Compound & Space group & System & Theory & Remark & Result \\
\hline
InAl3As4 & P-43m & Ca on In's site, an ordered alloy & r2SCAN meta-GGA & - & distance from the Ca atom to its nearest neighbour, As (charge 0) 2.76 Å; displacement of the Ca atom from the lattice site (charge 0) 0.31 Å; distance from the Ca atom to its nearest neighbour, As (charge -1) 2.76 Å; displacement of the Ca atom from the lattice site (charge -1) 0.02 Å \\
CH3CH(CH3)NC(CH3)NC(CH3)CH3 adsorbed on Al/Cu-terminated θ-CuAl2(101) & - & - & optB88-vdW//rev-vdW-DF2 & the same calculation in rev-vdW-DF2 missed its lab check & adsorption energy (negative if bound) -2.37 eV; formation energy (against CH4(g), NH3(g) and H2(g)) 5.41 eV \\
free-standing h-BN monolayer with an Zr adatom & - & - & r2SCAN+rVV10+SOC & the electrons may not be bound; its spin or shape changed in this method; such values missed their lab check & transition level above valence band (0/-1) 4.91 eV; transition level relative to the vacuum level (0/-1) -1.13 eV \\
trigonal Ni2Al3 & P-3m1 & free-standing 1.11 nm thick (10-10) film, 10 atomic layers, Al-terminated on both sides, T = 300 K, transport along [0001] & PBEsol on rescaled r2SCAN geometries & not checked against measurements & ballistic conductance per width (Fermi level shifted by -0.2 eV) 4.90 G₀/nm; ballistic conductance per width (Fermi level shifted by -0.1 eV) 4.33 G₀/nm; ballistic conductance per width (Fermi level shifted by +0.1 eV) 5.40 G₀/nm; ballistic conductance per width (Fermi level shifted by +0.2 eV) 5.89 G₀/nm \\